ZnGeAs2 (R3m) / DFT-r2SCAN / DOS within ~0.2 eV of E_F: 0.126 states/eV per atom